DFT results

AlMe2Cl adsorbed on α-cristobalite SiO2(101) with 4.9 NH2 per nm² (molecular adsorption, coverage 0.61 nm⁻²) was studied in RPBE-D3//r²SCAN+rVV10 (remark: not checked against measurements; the surface is metastable, as it has a lower form), where its adsorption energy relative to ½ [AlMe2Cl]2 equals -1.05 eV.

one molecule of NH₃ on a suspended single-layer h-BN nanosheet with a V_6 pore (one hexagon removed) whose 6 edge atoms are each decorated with one H was studied in rev-vdW-DF2 on r²SCAN+rVV10 geometries (remark: r2SCAN+rVV10 missed its lab check on the few such cases measured; the molecule can also react with the sheet), where its E(physisorbed system) − E(clean surface) − E(free adsorbate) equals -0.216 eV.

Within r²SCAN+rVV10, the reaction AlCH3(g) → AlCH3* (adsorption of a growth species) on clean AlN(0001) surface with aluminum adatoms in a (2×2) arrangement (1.00 nm² surface cell) (remark: not checked against measurements) is found to have an E_ads (negative for exothermic adsorption) of -3.08 eV.